DFT results

Ta2NbW3Al2 (space group C2) was studied in rev-vdW-DF2 (remark: doubtful: it includes the strain energy of another functional's geometry), where its Ta3W3Al2–Nb3W3Al2 mixing energy (R32 endmembers as reference) equals 0.403 meV/atom.